DFT results

crystal  space group  case  method  remark  result
smithsonite (zinc carbonate)  #167  -  DD-RSH-CAM  -  calculated E_g 8.37 eV
BeZn3S4  P-43m  -  GGA-PBEsol  -  highest Gamma-point phonon wavenumber of the calculated cell 505.6 cm^-1; Voigt-Reuss-Hill Poisson ratio ν_VRH 0.291; polycrystalline longitudinal sound velocity 5.938 km s⁻¹; v_t (polycrystal) 3.221 km s⁻¹; Θ_D (elastic) 409.4 K
SrGa2H6  R3m  -  rVV10  -  formation energy -0.04 eV/atom
orthorhombic NbW3 intermetallic  #71  P = 4 GPa  r²SCAN  -  minimum optical phonon frequency ω_min at the Γ point (imaginary modes negative) 156.8 cm^-1
monoclinic KY2NbO6 (potassium yttrium niobium oxide)  #12  -  DFT-LDA  doubtful: it includes the strain energy of another functional's geometry  formation energy -3.38 eV/atom
orthorhombic TaP2 (tantalum diphosphide)  #71  -  WC  -  average volume per atom 15.9 Å³/atom
monoclinic HfMoSn2S8 (hafnium molybdenum tin sulfide)  #12  -  r²SCAN  -  mean distance d_avg of the 6 nearest atoms from the Mo site 2.431 angstrom
LiGeP2  I-42d  -  HSE  -  formation energy -0.01 eV/atom
monoclinic Ca3GeO8Sr3  #12  (001) in-plane biaxial strain of +1.5%  HSE  -  calculated smallest valence-to-conduction band gap at the same k-point 3.663 eV
triclinic AsF6O2P  #2  P = 8 GPa  rVV10  without LO-TO splitting  maximum zone-center phonon frequency (no LO-TO splitting) 1139 cm^-1
LaSrMgIn  F-43m  -  PET-OMat-S (machine-learned potential)  -  shear modulus (VRH average) 17.15 GPa; Young's modulus (Voigt–Reuss–Hill average) 43.64 GPa; elastic modulus C11 41.89 GPa; elastic modulus C12 26.88 GPa; elastic modulus C44 29.54 GPa; Voigt-Reuss-Hill Poisson ratio ν_VRH 0.272
orthorhombic Mn2InB2 (manganese indium boride)  #65  -  GGA-PBEsol  -  formation energy -0.24 eV/atom